Relaxed structures from a DFT study of Sb on Al's site at the Al core of the 30° Shockley partial in AlSb (F-43m)

They can include metastable forms and reference structures, such as a clean host or a free molecule. Learned potentials proposed many of the starting structures, and made any amorphous part.

The defect in the dipole's cell (Al287Sb289), relaxed in r2SCAN:
576
Lattice="23.3494 -21.4254 1.0394 22.1577 21.4254 -0.9375 0 0 17.4789" pbc="T T T"
Sb 13.611 10.237 -0.398
Al 16.15 11.122 -0.267
Al 31.297 11.157 -0.328
Sb 18.727 6.677 -0.215
Sb 26.307 6.676 -0.173
Al 21.252 7.563 -0.175
Al 28.815 7.578 -0.223
Sb 21.23 10.238 -0.191
Sb 28.791 10.243 -0.234
Al 23.754 11.131 -0.181
Sb 16.181 13.809 -0.241
Al 18.724 14.688 -0.157
Al 26.285 14.705 -0.172
Sb 23.865 3.108 -0.089
Al 18.787 4.001 -0.143
Al 26.369 4.006 -0.105
Sb 23.764 13.805 -0.144
Sb 18.79 17.365 -0.065
Sb 26.322 17.378 -0.089
Al 16.519 0.434 0.033
Al 24.01 0.437 0.04
Al 21.33 18.279 -0.035
Sb 14.047 -0.472 0.061
Al 14.11 -3.146 0.274
Al 29.244 -3.133 0.278
Sb 31.909 -7.57 0.43
Al 11.686 -6.811 0.501
Al 34.442 -6.639 0.534
Sb 11.673 -4.185 0.506
Sb 34.471 -3.923 0.453
Sb 9.143 -7.618 0.651
Al 6.678 -3.123 0.796
Al 37.039 -3.078 0.915
Sb 6.763 -0.441 1.006
Al 4.298 0.465 1.05
Sb 44.874 -0.465 1.171
Al 42.394 0.453 1.234
Sb 4.614 3.133 1.325
Sb 37.237 -0.419 1.371
Al 7.192 3.986 1.415
Sb 7.242 6.675 1.503
Al 37.582 4.084 1.612
Sb 37.626 6.741 1.655
Al 9.794 7.53 1.694
Sb 12.428 3.051 1.817
Sb 35.075 3.258 1.802
Al 32.562 7.666 1.839
Sb 32.564 10.312 1.846
Al 12.342 11.155 1.762
Al 14.951 3.982 1.944
Sb 14.907 6.667 1.864
Sb 17.429 10.238 1.929
Al 30.138 4.02 2.024
Sb 22.524 6.674 2.018
Sb 30.084 6.692 1.952
Al 17.439 7.557 1.955
Al 25.04 7.566 2.013
Sb 25.013 10.236 2.001
Al 19.961 11.123 1.992
Al 27.529 11.131 1.961
Sb 19.983 13.801 2.029
Sb 27.526 13.796 1.998
Sb 32.752 -0.455 2.149
Sb 20.075 3.113 2.064
Sb 27.64 3.114 2.083
Al 22.589 4.001 2.084
Al 22.512 14.698 2.051
Sb 22.566 17.373 2.14
Al 25.094 18.286 2.12
Sb 10.365 -0.655 2.168
Sb 25.278 -0.462 2.24
Al 12.752 0.403 2.223
Al 20.247 0.444 2.227
Al 27.768 0.445 2.231
Sb 17.751 -0.452 2.254
Sb 20.396 -18.294 2.387
Al 22.923 -17.388 2.357
Sb 22.994 -14.714 2.441
Sb 22.924 -4.018 2.376
Al 17.871 -3.123 2.389
Al 25.439 -3.133 2.39
Al 17.979 -13.796 2.503
Al 25.526 -13.825 2.456
Sb 17.98 -11.13 2.529
Sb 25.547 -11.148 2.484
Al 28.081 -10.269 2.537
Al 20.498 -10.245 2.483
Sb 20.471 -7.575 2.463
Sb 28.07 -7.589 2.506
Al 15.424 -6.693 2.534
Al 22.989 -6.69 2.45
Sb 15.373 -4.025 2.465
Sb 30.556 -4.02 2.493
Al 30.6 -6.701 2.589
Al 33.076 -3.087 2.554
Al 35.079 0.715 2.609
Sb 33.165 -11.192 2.689
Al 12.94 -10.275 2.668
Sb 12.93 -7.626 2.691
Sb 35.716 -7.567 2.748
Al 10.402 -3.229 2.668
Al 7.882 -6.736 2.856
Sb 7.892 -4.082 2.937
Al 38.267 -6.719 2.977
Sb 38.333 -4.037 3.067
Al 40.897 -3.153 3.168
Sb 3.075 -0.458 3.23
Al 8.181 0.417 3.177
Al 0.597 0.458 3.287
Sb 41.168 -0.484 3.401
Al 38.69 0.403 3.499
Sb 8.49 3.075 3.6
Sb 38.811 3.101 3.739
Al 11.072 3.897 3.935
Sb 11.071 6.607 3.91
Al 36.369 7.63 3.854
Al 33.864 4.192 3.997
Sb 33.832 6.827 4
Al 13.604 7.538 4.024
Sb 13.611 10.238 3.97
Al 28.819 7.583 4.14
Sb 28.795 10.25 4.136
Al 16.151 11.119 4.105
Al 31.301 11.169 4.051
Sb 16.181 13.804 4.131
Sb 16.259 3.104 4.167
Sb 31.426 3.116 4.183
Al 18.782 3.998 4.228
Sb 18.723 6.676 4.156
Sb 26.311 6.68 4.198
Al 21.248 7.562 4.196
Sb 21.229 10.238 4.18
Al 23.753 11.132 4.189
Sb 23.766 13.807 4.228
Al 18.721 14.687 4.217
Al 26.289 14.707 4.199
Sb 23.869 3.111 4.281
Al 26.372 4.009 4.26
Sb 18.785 17.365 4.312
Sb 26.334 17.381 4.283
Al 21.324 18.278 4.341
Sb 21.527 -0.453 4.42
Sb 29.032 -0.46 4.429
Al 16.451 0.435 4.416
Al 24.024 0.441 4.415
Al 31.526 0.425 4.355
Sb 24.167 -18.289 4.533
Sb 13.955 -0.473 4.469
Al 19.155 -17.389 4.59
Al 26.712 -17.392 4.555
Sb 26.785 -14.713 4.642
Al 21.742 -13.818 4.633
Sb 24.261 -7.581 4.643
Al 19.208 -6.685 4.648
Sb 19.146 -4.016 4.576
Sb 26.728 -4.026 4.594
Al 14.1 -3.14 4.648
Al 21.652 -3.123 4.551
Al 29.247 -3.125 4.64
Sb 19.221 -14.714 4.668
Al 29.33 -13.839 4.717
Sb 29.36 -11.151 4.734
Sb 21.755 -11.143 4.664
Al 24.281 -10.256 4.666
Al 16.723 -10.24 4.723
Sb 16.697 -7.576 4.709
Al 26.787 -6.701 4.675
Sb 14.216 -11.147 4.824
Sb 31.915 -7.568 4.794
Sb 34.482 -3.915 4.789
Al 31.901 -10.269 4.85
Al 11.655 -6.716 4.874
Al 34.447 -6.628 4.894
Sb 11.617 -4.056 4.88
Sb 9.139 -7.601 5.026
Al 6.703 -3.144 5.164
Al 37.067 -3.115 5.244
Al 35.12 0.728 5.233
Sb 6.861 -0.464 5.336
Al 4.373 0.454 5.41
Sb 44.853 -0.466 5.559
Al 42.375 0.453 5.617
Sb 37.43 -0.481 5.678
Sb 4.626 3.127 5.692
Al 7.199 3.988 5.774
Al 37.615 4.104 5.929
Sb 7.245 6.676 5.867
Sb 37.639 6.756 6.011
Sb 35.127 3.247 6.119
Al 9.797 7.529 6.063
Al 12.341 11.155 6.13
Sb 12.408 3.048 6.188
Sb 14.901 6.66 6.236
Al 32.572 7.652 6.203
Sb 32.568 10.302 6.22
Al 14.941 3.972 6.319
Al 30.139 4.024 6.342
Sb 30.086 6.695 6.316
Al 17.434 7.553 6.327
Sb 17.426 10.236 6.302
Al 27.528 11.13 6.33
Sb 20.075 3.114 6.432
Sb 27.644 3.114 6.448
Sb 22.524 6.675 6.387
Al 25.039 7.567 6.38
Sb 25.012 10.237 6.37
Al 19.959 11.122 6.363
Sb 19.982 13.801 6.401
Sb 27.525 13.795 6.371
Al 22.511 14.699 6.422
Sb 32.977 -0.388 6.502
Al 22.588 4.003 6.451
Sb 22.567 17.374 6.511
Al 25.096 18.289 6.489
Sb 17.763 -0.455 6.596
Sb 25.291 -0.459 6.62
Al 12.645 0.4 6.635
Al 20.253 0.445 6.583
Al 27.787 0.444 6.598
Al 22.926 -17.386 6.73
Sb 22.928 -4.014 6.749
Sb 20.399 -18.293 6.755
Sb 22.996 -14.71 6.811
Al 25.527 -13.818 6.827
Sb 20.474 -7.57 6.835
Al 22.992 -6.687 6.821
Sb 15.375 -4.03 6.828
Sb 30.588 -3.995 6.849
Al 17.873 -3.125 6.751
Al 25.444 -3.13 6.759
Al 17.991 -13.787 6.864
Sb 17.985 -11.123 6.899
Sb 25.552 -11.14 6.854
Al 28.087 -10.26 6.907
Al 20.503 -10.24 6.853
Sb 28.083 -7.576 6.873
Al 15.427 -6.696 6.897
Al 33.112 -3.048 6.889
Al 12.94 -10.277 7.014
Sb 12.931 -7.628 7.021
Al 30.616 -6.683 6.951
Sb 33.166 -11.193 7.058
Sb 35.712 -7.567 7.113
Al 10.394 -3.236 7.132
Al 7.88 -6.738 7.237
Al 38.264 -6.728 7.349
Sb 7.883 -4.086 7.329
Sb 38.324 -4.044 7.435
Al 40.884 -3.151 7.542
Sb 10.422 -0.647 7.572
Sb 3.088 -0.454 7.578
Al 8.05 0.443 7.582
Al 0.603 0.457 7.65
Sb 41.121 -0.474 7.792
Al 38.662 0.492 7.833
Sb 8.467 3.088 7.973
Sb 38.816 3.157 8.094
Al 36.373 7.636 8.207
Al 11.063 3.891 8.313
Al 33.846 4.112 8.291
Sb 11.066 6.603 8.283
Sb 13.609 10.239 8.34
Sb 33.856 6.765 8.354
Al 13.6 7.538 8.395
Al 31.299 11.155 8.421
Sb 16.267 3.102 8.536
Sb 31.394 3.146 8.542
Sb 18.725 6.679 8.526
Al 28.815 7.58 8.501
Sb 28.792 10.244 8.504
Al 16.149 11.12 8.477
Sb 16.179 13.808 8.506
Al 31.616 0.488 8.638
Sb 23.864 3.109 8.647
Al 18.785 4.003 8.597
Al 26.367 4.009 8.617
Sb 26.307 6.678 8.565
Al 21.25 7.563 8.565
Sb 21.23 10.238 8.551
Al 23.753 11.131 8.559
Sb 23.764 13.805 8.598
Al 18.72 14.691 8.587
Al 26.285 14.705 8.57
Sb 18.782 17.372 8.682
Sb 26.323 17.377 8.654
Al 21.326 18.279 8.712
Sb 14.045 -0.473 8.8
Sb 21.511 -0.453 8.792
Sb 29.119 -0.452 8.774
Al 16.516 0.434 8.773
Al 24.012 0.439 8.782
Sb 24.17 -18.29 8.904
Al 26.716 -17.394 8.921
Sb 19.139 -4.013 8.947
Al 21.647 -3.123 8.919
Al 19.177 -17.376 8.959
Sb 19.226 -14.703 9.036
Sb 26.786 -14.714 9.009
Al 21.748 -13.812 9.003
Sb 21.761 -11.137 9.033
Al 24.287 -10.25 9.035
Sb 24.27 -7.574 9.012
Al 19.202 -6.683 9.018
Al 26.798 -6.693 9.042
Sb 26.745 -4.015 8.961
Al 14.11 -3.147 9.014
Al 29.271 -3.124 8.997
Al 29.332 -13.845 9.086
Sb 29.36 -11.156 9.103
Al 16.718 -10.242 9.091
Sb 16.689 -7.576 9.08
Sb 14.203 -11.134 9.19
Al 31.899 -10.273 9.219
Sb 31.909 -7.571 9.162
Al 11.686 -6.812 9.242
Sb 11.673 -4.186 9.247
Sb 34.457 -3.931 9.151
Al 34.441 -6.646 9.265
Sb 9.144 -7.62 9.397
Al 6.679 -3.122 9.539
Al 37.028 -3.162 9.608
Sb 6.764 -0.44 9.751
Al 4.3 0.465 9.798
Sb 44.849 -0.463 9.931
Sb 37.33 -0.479 9.955
Al 42.362 0.454 9.993
Sb 4.614 3.133 10.068
Al 7.192 3.986 10.155
Sb 7.241 6.675 10.243
Al 37.644 4.127 10.302
Al 35.081 0.723 10.44
Sb 37.632 6.772 10.377
Al 9.794 7.53 10.434
Sb 35.114 3.318 10.501
Al 12.341 11.153 10.501
Sb 12.428 3.051 10.556
Sb 14.906 6.668 10.604
Al 32.585 7.623 10.558
Sb 32.574 10.278 10.583
Al 14.951 3.983 10.684
Al 30.11 4.041 10.712
Sb 30.085 6.705 10.682
Al 17.438 7.558 10.697
Al 25.038 7.566 10.749
Sb 17.427 10.24 10.674
Sb 25.013 10.236 10.74
Al 19.96 11.124 10.732
Al 27.529 11.129 10.699
Sb 27.528 13.794 10.737
Sb 20.074 3.113 10.802
Sb 27.63 3.111 10.808
Al 22.588 4.002 10.82
Sb 22.523 6.674 10.757
Sb 19.981 13.802 10.77
Al 22.511 14.698 10.792
Sb 10.37 -0.657 10.918
Sb 32.817 -0.466 10.926
Al 27.811 0.443 10.934
Sb 22.565 17.373 10.883
Al 25.093 18.286 10.861
Sb 17.748 -0.454 10.993
Sb 25.309 -0.459 10.968
Al 12.755 0.404 10.963
Al 20.242 0.443 10.964
Sb 20.397 -18.293 11.13
Al 22.928 -17.387 11.101
Sb 22.932 -4.014 11.114
Al 17.87 -3.125 11.128
Al 25.449 -3.13 11.123
Sb 22.994 -14.711 11.181
Al 17.995 -13.786 11.234
Al 25.527 -13.823 11.196
Sb 25.55 -11.143 11.224
Al 20.503 -10.24 11.22
Sb 20.475 -7.57 11.201
Sb 28.077 -7.581 11.244
Al 22.994 -6.686 11.188
Sb 15.372 -4.029 11.205
Sb 30.573 -4.011 11.226
Sb 17.984 -11.123 11.266
Al 28.085 -10.264 11.276
Al 15.423 -6.697 11.273
Al 30.612 -6.7 11.324
Al 33.113 -3.133 11.291
Sb 33.164 -11.191 11.429
Al 12.943 -10.285 11.403
Sb 12.93 -7.635 11.431
Al 10.403 -3.233 11.41
Sb 35.709 -7.567 11.487
Al 7.882 -6.736 11.598
Al 38.257 -6.717 11.721
Sb 7.893 -4.083 11.678
Sb 38.307 -4.024 11.814
Al 40.871 -3.147 11.909
Al 8.185 0.419 11.918
Sb 3.066 -0.458 11.974
Al 0.586 0.458 12.034
Sb 41.04 -0.461 12.15
Al 38.565 0.521 12.184
Sb 8.492 3.077 12.34
Sb 38.794 3.172 12.478
Sb 11.072 6.609 12.649
Al 36.376 7.614 12.594
Al 11.073 3.898 12.675
Al 33.787 4.121 12.684
Sb 33.847 6.768 12.74
Sb 13.611 10.24 12.711
Al 13.605 7.539 12.765
Al 16.148 11.127 12.846
Al 31.307 11.156 12.782
Sb 16.26 3.104 12.906
Sb 31.345 3.16 12.913
Sb 18.723 6.674 12.896
Sb 26.31 6.679 12.933
Al 21.249 7.561 12.935
Al 28.817 7.583 12.876
Sb 21.23 10.237 12.919
Sb 28.796 10.248 12.873
Al 23.754 11.13 12.929
Sb 16.174 13.817 12.876
Al 26.29 14.705 12.938
Al 31.516 0.514 13.044
Sb 23.867 3.109 13.015
Al 18.783 3.997 12.968
Al 26.368 4.009 12.991
Sb 23.768 13.805 12.966
Al 18.717 14.694 12.953
Sb 18.775 17.374 13.047
Sb 26.336 17.378 13.021
Al 24.028 0.439 13.136
Al 21.317 18.28 13.077
Sb 13.957 -0.475 13.209
Sb 21.53 -0.455 13.15
Sb 29.054 -0.463 13.157
Al 16.451 0.434 13.156
Sb 24.165 -18.29 13.278
Al 19.171 -17.377 13.332
Al 26.712 -17.392 13.297
Sb 19.145 -4.019 13.314
Sb 26.734 -4.021 13.332
Al 21.652 -3.125 13.286
Sb 19.217 -14.705 13.41
Sb 26.783 -14.713 13.383
Al 21.743 -13.814 13.374
Sb 21.756 -11.139 13.403
Al 24.282 -10.254 13.405
Sb 16.694 -7.583 13.448
Sb 24.264 -7.578 13.382
Al 19.206 -6.688 13.386
Al 26.792 -6.699 13.414
Al 14.101 -3.143 13.387
Al 29.258 -3.134 13.376
Al 29.329 -13.84 13.457
Sb 29.358 -11.152 13.474
Al 16.72 -10.249 13.463
Sb 31.908 -7.572 13.538
Sb 14.211 -11.161 13.565
Al 31.899 -10.274 13.591
Al 11.657 -6.724 13.613
Al 34.443 -6.655 13.646
Sb 11.619 -4.063 13.619
Sb 34.457 -3.937 13.554
Sb 9.142 -7.612 13.762
Al 6.704 -3.143 13.903
Al 37.021 -3.135 14.004
Sb 6.864 -0.464 14.073
Al 4.377 0.454 14.144
Sb 44.805 -0.46 14.29
Sb 37.342 -0.448 14.387
Al 42.315 0.458 14.357
Sb 4.629 3.128 14.431
Al 7.201 3.988 14.513
Sb 7.246 6.676 14.607
Al 37.622 4.1 14.718
Sb 37.623 6.752 14.77
Al 9.798 7.529 14.803
Sb 12.409 3.048 14.927
Sb 35.057 3.379 14.888
Al 32.573 7.634 14.944
Al 12.343 11.153 14.873
Sb 14.902 6.66 14.975
Sb 17.427 10.236 15.039
Sb 32.57 10.287 14.95
Al 14.943 3.972 15.058
Al 30.11 4.037 15.128
Sb 22.525 6.673 15.126
Sb 30.079 6.702 15.059
Al 17.435 7.554 15.065
Al 25.041 7.564 15.119
Sb 25.013 10.234 15.109
Al 19.96 11.123 15.099
Al 27.529 11.127 15.07
Sb 19.982 13.801 15.134
Sb 27.526 13.792 15.109
Sb 20.078 3.112 15.17
Sb 27.625 3.112 15.186
Al 22.592 4.001 15.191
Al 22.512 14.699 15.157
Sb 22.568 17.375 15.243
Al 25.096 18.289 15.223
Sb 17.765 -0.456 15.334
Sb 25.277 -0.464 15.343
Sb 32.702 -0.466 15.263
Al 20.257 0.443 15.318
Al 27.767 0.444 15.323
Al 12.648 0.401 15.373
Sb 20.383 -18.293 15.504
Al 22.917 -17.388 15.471
Sb 22.924 -4.018 15.486
Al 17.873 -3.127 15.49
Al 25.44 -3.134 15.497
Sb 22.989 -14.713 15.552
Al 17.985 -13.795 15.614
Al 25.523 -13.821 15.567
Sb 17.978 -11.13 15.641
Sb 25.547 -11.143 15.594
Al 28.083 -10.265 15.648
Al 20.498 -10.245 15.593
Sb 20.47 -7.575 15.574
Sb 28.075 -7.582 15.616
Al 15.426 -6.7 15.636
Al 22.989 -6.691 15.56
Sb 15.376 -4.033 15.567
Sb 30.563 -4.006 15.604
Al 30.609 -6.698 15.7
Al 33.104 -3.124 15.687
Sb 33.166 -11.192 15.8
Al 12.941 -10.286 15.757
Sb 12.931 -7.636 15.761
Sb 35.714 -7.568 15.864
Al 10.395 -3.238 15.868
Sb 35.194 0.728 15.854
Al 7.88 -6.74 15.97
Al 38.258 -6.703 16.094
Sb 7.884 -4.087 16.065
Sb 38.306 -4.009 16.2
Al 40.879 -3.149 16.285
Sb 10.422 -0.648 16.299
Sb 3.086 -0.453 16.303
Al 8.053 0.443 16.319
Al 0.6 0.458 16.368
Sb 41.084 -0.473 16.543
Al 38.596 0.439 16.675
Sb 8.469 3.088 16.712
Sb 38.783 3.122 16.875
Sb 11.067 6.603 17.022
Al 36.365 7.633 16.98
Al 11.064 3.891 17.052
Sb 33.833 6.804 17.124
Al 13.601 7.536 17.134
Al 33.817 4.16 17.15
Sb 16.269 3.102 17.275
Sb 31.376 3.134 17.297
Sb 21.51 -0.454 17.528
Sb 29.008 -0.467 17.529
Al 31.478 0.463 17.466
Sb 24.169 -18.291 17.639
Al 19.146 -17.389 17.707
Al 26.716 -17.394 17.658
Sb 26.785 -14.715 17.747
Al 21.738 -13.82 17.745
Sb 19.137 -4.015 17.686
Sb 26.724 -4.028 17.703
Al 21.646 -3.124 17.658
Sb 19.213 -14.715 17.784
Al 29.332 -13.846 17.825
Sb 29.359 -11.157 17.843
Sb 21.753 -11.146 17.774
Al 24.279 -10.259 17.776
Al 16.716 -10.243 17.836
Sb 16.688 -7.577 17.82
Sb 24.259 -7.583 17.752
Al 19.2 -6.685 17.758
Al 26.785 -6.704 17.786
Sb 14.202 -11.137 17.937
Al 31.899 -10.272 17.96
